DFT results

harmonic transition-state theory on optB88-vdW//rev-vdW-DF2 run on reaction Rh(CH3C(O)CHC(CH2)O)(cod)* → Rh(cod)* + CH3C(O)CHC(CH2)O* on Rh(100), cod: 1,5-cyclooctadiene (remark: the same calculation in rev-vdW-DF2 missed its lab check on barriers; the saddle has no imaginary mode on a rigid slab; the barrier may be too low, as DFT didn't follow the whole path) finished: log10 of the backward rate constant in site⁻¹ s⁻¹ at 300 °C and unit coverages = 6.3
harmonic transition-state theory on RPBE//rev-vdW-DF2 run on step from cyclo[C(C(CH2)(CH3))CHCHC(CH3)(O)CHCH]* and O* (initial state) to cyclo[C(C(CH)(CH3))CHCHC(CH3)(O)CHCH]* and OH* (final state) on the Ru(10-11) facet finished: log10 of the backward rate constant in site⁻¹ s⁻¹ at 300 °C and unit coverages = 4.0
harmonic transition-state theory on r2SCAN+rVV10//rev-vdW-DF2 run on the reaction Al(C2H5)(EtCp)* → Al(C2H5)* + (EtCp)* on Al-terminated Ni2Al3(10-11) (remark: the same calculation in rev-vdW-DF2 missed its lab check on barriers; the saddle has no imaginary mode on a rigid slab; the barrier may be too low, as DFT didn't follow the whole path) finished: log10 of the backward rate constant in site⁻¹ s⁻¹ at 300 °C and unit coverages = 6.6
harmonic transition-state theory on RPBE//rev-vdW-DF2 run on surface reaction SiH4_ad → SiH3_ad + H_ad on Si-terminated Mo3Si(110) in the presence of 7.4 coadsorbed Br per nm², 1.35 nm² cell (remark: the layer rearranges into a higher form than its reference, and a lower one may exist; an adsorbed state may be short-lived) finished: log10 of the backward rate constant in site⁻¹ s⁻¹ at 300 °C and unit coverages = 11.0